Calculated properties

[rev-vdW-DF2//r2SCAN+rVV10] (11-20) face of 4H-SiC, initially bare, after uptake of 22.4 F per square nanometre, reaction HF(g) → F(surface) + 1/2 H2(g), periodic surface cell, 1.07 nm² in area (remark: r2SCAN+rVV10 missed its lab check on metals; a rebuilt layer, which a real surface needn't reach): average ΔE of reaction over the coverage range from zero to the present coverage = -1.27 eV
[RPBE] Re transport along the Σ9 (221) symmetric [1-10]-tilt grain boundary in face-centered cubic Ir (remark: the same calculation in r2SCAN missed its lab check): relative energy of substitutional Re, referenced to the most stable Re state there = 0.00 eV, energy of the Re_Ir–V_Ir pair relative to the most stable Re state there = 1.29 eV, interstitial or interstitialcy Re defect energy, with the most stable Re state there as zero = 2.58 eV
[DD-r2SCAN] c-BAs, Zr interstitial migration, path: the lowest for long-range travel, charge 0 (remark: not checked against measurements): activation energy for migration = 2.24 eV, volume of migration, defined as +∂Em/∂p = 8.4 Å³, lowest slope of migration energy vs. tensile biaxial strain in the (001) plane among hop orientations = -182 meV/%, highest slope of migration energy vs. tensile biaxial strain in the (001) plane among hop orientations = -26 meV/%, min. dE_m/dε over orientations (uniaxial stress ∥ [110], tensile ε > 0) = -192 meV/%, maximum strain derivative of the migration barrier over orientations, uniaxial stress along [110] (tensile strain positive) = 13 meV/%
[DFT-r2SCAN] amorphous In-Zn-O with In:Zn = 5:1, O atom (bonded to 4 In; 3.99 Å from the defect) at an O vacancy (charge +2; the missing O was bonded to 4 In; nearest metals In at 2.4 Å, In at 2.4 Å, In at 2.5 Å, In at 2.6 Å and Zn at 3.7 Å) (remark: such values missed their lab check; a learned potential made the glass): C_Q(¹⁷O) = 2.73 MHz, quadrupole asymmetry parameter η = 0.53
[binary-encounter-Bethe (BEB) theory on G0W0 levels//ωB97X-D3(BJ)] gaseous BCl2(Me-amd), name: dichloro(N,N'-dimethylacetamidinato)borane (remark: this method missed its lab check): peak value of the total electron ionisation cross-section Q_ion = 24.0 Å²
[RPBE//r2SCAN+rVV10] α-cristobalite SiO2(101) with a single-silanol surface concentration of 4.9 × 10¹⁴ cm⁻², reaction O-InMe2* + H2Se → O-InMe(SeH)* + CH4 (co-reactant's ligand exchange; following O-H* + InMe3 → O-InMe2* + CH4; the grafted In is bonded to one O and one OH of the surface), simulation box cross-sectional area: 1.63 nm2 (remark: r2SCAN+rVV10 missed its lab check on barriers): activation energy Ea measured from the adsorbed state = 0.84 eV, barrier height measured from the separated reactants = 0.75 eV, reverse barrier height measured from the adsorbed product state = 1.98 eV
[DFT-HSE06] wurtzite GaN, Li–O complex (Li_Ga–O_N), N↑ − N↓ equivalent to 1 μB at q = 0 and 0 μB at q = -1 (remark: such barriers missed their lab check, and real ones can be far lower): ΔEb for electron capture, q = 0 (classical, from potential energy curves along the configuration coordinate) = 0.82 eV
[LC-ωPBE-D3(BJ)/SMD//B3LYP-D4] aqueous transformation of the reactants HCl and In(OH)2(NHInF2(H2O))(H2O) into the products In(OH)2(NH2)(H2O) and InF2Cl(H2O), un-ionized molecules at 1 M in pure water, without explicit solvation (remark: checked against only a few measurements): free energy of reaction ΔGr (T = 25 °C) = -65.3 kJ mol⁻¹
[HSE06-D3(BJ)//r2SCAN+rVV10] hydroxylated (010) surface of β-Ga2O3 with terminal and bridging OH densities of 5.8 and 5.8 nm⁻², respectively, reaction O-H* + O-Ga(OH)2* → (O)2Ga(OH)* + H2O (condensation; following O-H* + GaMe3 → O-GaMe2* + CH4 and then O-GaMe2* + H2O → O-GaMe(OH)* + CH4 and then O-GaMe(OH)* + H2O → O-Ga(OH)2* + CH4; the grafted Ga is bonded to one O and one OH of the surface), slab model with a 1.37 nm² lateral cell (remark: not checked against measurements): best-site reaction energy, products separated = 1.07 eV
[DFT (LDA)] bilayer of MoSiGeN4 (N-Ge-N-Mo-N-Si-N from the bottom) on MoSi2N4 midway between AbBcBbA BaAcAaB and AbBcBbA CbBaBbC stacking, bottom-up stacking notation, uppercase anions, strained into a commensurate 1×1 cell (remark: not checked against measurements): ΔE relative to AbBcBbA BaAcAaB stacking = 31.56 meV per unit cell, spacing of the atomic planes bounding the van der Waals gap = 3.041 angstrom, electrostatic potential offset between vacuum plateaus (top minus bottom) = 570.7 mV
[r2SCAN+rVV10//rev-vdW-DF2] H abstraction from SiH4* forming SiH3* and H* on Mo(110) functionalized with 1.7 acac per nm², 1.75 nm² cell, acac: acetylacetonate (remark: the same calculation in rev-vdW-DF2 missed its lab check on clean surfaces' barriers; the search may have missed a lower arrangement of the layer; no saddle, as the path falls straight to the products): energy of the highest point on the proposed path relative to the gas-phase reactant = -2.57 eV
[RPBE//r2SCAN+rVV10] SnF4(001) surface, reaction SnBr* + F* + HBr(g) → SnBr2* + HF(g) at a top Sn atom (originally bonded to 6 F), periodic surface cell, 1.65 nm² in area (remark: not checked against measurements; a state may be metastable): ΔE of ligand uptake = 0.64 eV
[r2SCAN on r2SCAN+rVV10 geometries] TiN(111), with a full layer of O in the places of the next N, and H on one O in three, N atom (in C8H27HfN4; bonded to 2 C and Hf) of reacted Hf(NMe2)4 (turned into C8H27HfN4 (with H3 from the slab, on O)), coverage 0.62 per nm² (remark: an idealized termination; other products may be lower; the hole is probably overscreened in this small cell; a charge-transfer final state, so the main line may lie higher): Bader charge on N in the core-hole state, including the charge of the hole = -1.19 e, screening electrons gained by the adsorbate with the core hole (Bader count, which overstates charge transfer) = 0.70
[optB88-vdW on rev-vdW-DF2 geometries] bare NiAl(110), ordered monolayer of the thiol C4H10S (R-SH → RS* + ½ H2, R = butyl), 4.33 molecules per nm², 1 per cell (remark: not checked against measurements): average reaction energy per adsorbate (uncoated surface and gas as reference, negative = favourable) = -1.53 eV
[HISS] β-Si3N4 (P63/m), B–C complex (B_Si–C_Si), overall spin moment 2 μB when the defect charge is +1, 1 μB when it is 0, metastable arrangement when it is +1 (remark: such values missed their lab check): emission linewidth at 0 K for electron capture by the +1 charge state = 0.71 eV
[PBEsol (partly with r2SCAN force constants) + T-matrix and Boltzmann transport] C (Fd-3m), substitutional Mg impurity, defect conc. 1E20/cm³, zero charge, 2 unpaired e⁻ (remark: the same calculation in r2SCAN missed its lab check; leaves out scattering by the defect's spin or reorientation; rough, as its spin state depends on the k-points; sensitive to a small gap between the defect's levels): κL (300 K, boundary MFP 20 nm) = 56.3 W/m-K, κL (300 K, boundary MFP 100 nm) = 125 W/m-K, κL (300 K, boundary MFP 1000 nm) = 188 W/m-K
[r2SCAN+rVV10] unsupported (-111) nanosheet comprising 6 cationic layers of m-ZrO2 (P21/c), with 2 H2O taken up on each face, doped with 1 Ge for Zr per 44 Å² cell, dopants in the middle layers (remark: not checked against measurements): mean Δ bond vector, doped vs undoped, cation layer 1 from the surface, symmetrized over both faces = 0.04 angstrom, mean Δ bond vector, doped vs undoped, cation layer 2 from the surface, symmetrized over both faces = 0.08 angstrom, mean Δ bond vector, doped vs undoped, cation layer 3 from the surface, symmetrized over both faces = 0.18 angstrom
[LAK on r2SCAN geometries] amorphous In-Zn-O with In:Zn = 1:5, O atom (bonded to 2 In and 2 Zn; 2.86 Å from the defect) at an O vacancy holding one H (charge +1; as H on metal; the missing O was bonded to 2 In and 2 Zn; nearest metals Zn at 1.9 Å, In at 2.2 Å, In at 2.4 Å, Zn at 2.7 Å and Zn at 3.6 Å) (remark: such values missed their lab check; a learned potential made the glass): C_Q(¹⁷O) = 2.28 MHz
[BEEF-vdW on rescaled rev-vdW-DF2 geometries] diffusion of subsurface O toward the Al-terminated RuAl(100) surface, most weakly bound atom of a 5.6 atoms/nm² O adlayer (4 per cell), the rest remaining adsorbed, from its most stable site at a depth of 2.15–4.3 Å to its most stable subsurface site within 2.15 Å of the surface (remark: not checked against measurements; the saddle leads to a state with another adatom moved; not the effective barrier, as the route passes a lower minimum that would trap the atom): transition-state energy relative to the initial state, excluding zero-point energy = 1.37 eV
[DD-r2SCAN] zinc blende InP (F-43m), Tc-on-In substitution, lowest-energy configuration for each charge state: isotropic elastic dipole in charge state +1 with the Fermi level at the VBM (positive for lattice expansion) = -5.4 eV
[r2SCAN molecular dynamics] surface obtained by adding 14.5 Cl atoms per nm² to bare Al(111), recoil ejection of Al2Cl6 from the surface, individual trajectory after a 4.544 eV surface-normal kick toward the vacuum on Al2Cl6 as a whole, linked to the slab by 1 Al–Cl bond, its Al located 1.21 Å below the uppermost atom, 0.83 nm² cell at 0 K (remark: the fragment may still share charge with the slab where its flight was stopped): ΔE_pot(t = 31.23 fs) = 0.51 eV, ΔE_pot(t = 62.4 fs) = 0.95 eV, ΔE_pot(t = 101.36 fs) = 1.18 eV, ΔE_pot(t = 140.32 fs) = 1.49 eV, ΔE_pot(t = 179.27 fs) = 1.88 eV, ΔE_pot(t = 222.13 fs) = 1.87 eV
[r2SCAN on HSE06 geometries] diamond-cubic Ge (Fd-3m), Cr on Ge's site, at the measured lattice, charge -1, spin 3/2, about C3v symmetry, nucleus: Cr with 4 Ge at 2.45 to 2.46 Å, part of the defect and with the most spin (remark: may be spin-contaminated; sensitive to the k-mesh): integrated spin magnetization in the atom's Voronoi volume = 3.502 electrons
[RPBE//rev-vdW-DF2] reaction of adsorbed Al(C2H5)3F with adsorbed ZrF3 to adsorbed Al(C2H5)2F and adsorbed Zr(C2H5)F3 on Al-terminated D0₂₃-ZrAl3(110) (remark: this method puts whole depositions too far uphill): reaction energy with each species adsorbed separately = -0.47 eV
[a mean-field microkinetic model on optB88-vdW//rev-vdW-DF2 (worse than guessing on published processes)] thermal ALD of CuAl2 on Al/Cu-terminated θ-CuAl2(101) from [Cu(Me-amd)]2, then Al(C2H5)3, doses: 10 Pa for 2 s then 100 Pa for 10 s, with 5 s purges, Me-amd: N,N'-dimethylacetamidinate (remark: this model missed its lab check; growth from the precursor alone may be false; the precursor already loosens a ligand as it lands; the model has no sink for the precursor's carbon, so any that stays limits growth; saturation is unsure, as dense layers rebuild the surface; unlimited, CVD-like growth from an endless supply of gas, off the film's composition, with solid C favoured; the amount may depend on the film's assumed reach; the co-reactant alone keeps depositing its own metal): net number of Al atoms deposited per unit area per cycle at 400 °C = 580 atoms/nm², net number of Cu atoms deposited per unit area per cycle at 400 °C = 100 atoms/nm²